{"formula": "AlIrZrMg", "sg": "F-43m, no. 216", "case": "Ta_{Zr}, site fraction 1/8", "xc": "SOGGA11-X", "remark": "doubtful", "total spin magnetic moment of the cell [Bohr magnetons]": 0.250, "largest atomic spin magnetic moment [Bohr magnetons]": 0.061}
{"formula": "RuU2C2", "sg": "I4/mmm, no. 139", "xc": "LDA", "near-Fermi-level density of states (DOS, window half-width ≈ 0.2 eV) [states/eV per atom]": 1.570, "largest atomic spin magnetic moment [Bohr magnetons]": 0.000}
{"formula": "AlRu2Ta3(110) slab", "sg": "P4/mmm, no. 123", "case": "6.3 Å thick film", "xc": "vdW-DF-C09", "work function [eV]": 4.28}
{"formula": "Ga5InP6", "sg": "Pmm2, no. 25", "case": "neutral Va_{P} (site 2 of 4), relative to the pure elements, supercell of 24 atoms", "xc": "PBEsol", "remark": "doubtful", "defect formation enthalpy ΔHf [eV]": 3.24}
{"formula": "In5N2P2Sb(100) slab", "sg": "I-4m2, no. 119", "case": "3.9 Å thick film", "xc": "HSE06", "remark": "doubtful: the gap is so narrow that the bands may be crossed or inverted", "computed minimum direct band gap [eV]": 0.179}
{"formula": "SnPd5(10-10) slab", "sg": "R32, no. 155", "case": "4.2 Å thick film", "xc": "PBEsol", "near-Fermi-level density of states (DOS, window half-width ≈ 0.2 eV) [states/eV per atom]": 1.284}
{"formula": "michenerite (BiPdTe)", "case": "(001) surface, 13.3 Å thick film", "xc": "PBEsol", "near-Fermi-level density of states (DOS, window half-width ≈ 0.2 eV) [states/eV per atom]": 0.483}
{"formula": "hexagonal ZrO", "sg": "P-62m, no. 189", "case": "Li_{Zr} (3-fold site), site fraction 1/18", "xc": "PBEsol", "near-Fermi-level density of states (DOS, window half-width ≈ 0.4 eV) [states/eV per atom]": 0.234}
{"formula": "Rb2SeCl6", "sg": "Fm-3m", "xc": "HISS", "computed width of the largest electronic gap close to EF [eV]": 3.584, "computed energy separation between the highest filled and lowest empty states [eV]": 3.584}
{"formula": "Pb2SnPd9", "sg": "P-3m1, no. 164", "xc": "SCAN+rVV10", "computed energy gap [eV]": 0.00}
{"formula": "MgAl2O4", "sg": "Cmcm", "case": "As substituting for Mg, 1 in 6", "xc": "HSE06", "a-axis lattice constant [Å]": 2.793, "b-axis lattice constant [Å]": 9.219, "cell parameter along the c axis [Å]": 9.507, "average distance from the impurity site to the 6 nearest atoms [Å]": 2.294, "per-atom volume change ΔV/V0 [%]": 3.017}
{"formula": "Pd2AuCu9", "sg": "P4/mmm", "case": "Pt substituting for Cu (site 2 of 4), 1 in 36", "xc": "BEEF-vdW", "remark": "doubtful: it includes the strain energy of another functional's geometry", "energy of substitution [eV]": -0.08}
{"formula": "Sr2PdO4", "sg": "Pbam", "xc": "r2SCAN", "a-axis lattice constant [Å]": 6.094, "b-axis lattice constant [Å]": 9.836, "cell parameter along the c axis [Å]": 3.311}
{"formula": "Sc3As2S", "sg": "Immm", "case": "(010) surface, 5.3 Å film", "xc": "PBEsol", "remark": "doubtful", "work function [eV]": 3.67}
{"formula": "Ag8Ba3", "sg": "Immm, no. 71", "case": "Li_{Ag} (site 1 of 4), site fraction 1/24", "xc": "optPBE-vdW", "near-Fermi-level density of states (DOS, window half-width ≈ 0.4 eV) [states/eV per atom]": 0.392}
{"formula": "FeSc2SrO6", "sg": "R-3, no. 148", "case": "Co_{Fe}, site fraction 1/4", "xc": "BEEF-vdW", "remark": "doubtful: it includes the strain energy of another functional's geometry", "energy of substitution [eV]": 0.81}
{"formula": "CaNbIr2Al", "sg": "I-4m2", "case": "(100) surface, 6.2 Å film", "xc": "LDA", "work function [eV]": 3.72}
{"formula": "B2 NiMn", "sg": "Pm-3m", "case": "Sn substituting for Mn, 1 in 16", "xc": "optB88-vdW", "near-Fermi-level density of states (DOS, window half-width ≈ 0.4 eV) [states/eV per atom]": 0.797, "spin polarisation in the vicinity of the Fermi level [%]": -43.56, "largest atomic spin magnetic moment [Bohr magnetons]": 3.505}
{"formula": "Ag8InGaSn2Sb4", "sg": "Fmm2", "xc": "r2SCAN", "remark": "doubtful: it includes the strain energy of another functional's geometry", "heat of formation [eV per atom]": 0.16}
{"formula": "Cs5HF4", "sg": "I4/m, no. 87", "xc": "HSE06", "computed width of the largest electronic gap close to EF [eV]": 4.388, "computed energy separation between the highest filled and lowest empty states [eV]": 4.388}
{"formula": "Sn2Pb3Se4Te(11-20) slab", "sg": "R3m, no. 160", "case": "8.6 Å thick film", "xc": "PBEsol", "ionisation energy [eV]": 4.56}
{"formula": "TiCu2Al", "sg": "P63/mmc", "case": "Mn substituting for Cu, 1 in 16", "xc": "r2SCAN", "energy of substitution [eV]": 0.71}
{"formula": "Ba2GeNAs(010) slab", "sg": "P2_1/m, no. 11", "case": "4.2 Å thick film", "xc": "HSE06", "computed energy gap [eV]": 1.17}
{"formula": "PtK2I4", "sg": "P4/mmm, no. 123", "xc": "PBEsol", "hole effective mass mh* harmonically averaged over directions [m_0]": 1.982, "Voigt–Reuss–Hill shear modulus [GPa]": 5.32, "E_VRH [GPa]": 13.54, "elastic stiffness constant C11 [GPa]": 23.65, "elastic stiffness constant C12 [GPa]": 3.53, "elastic stiffness constant C13 [GPa]": 5.02}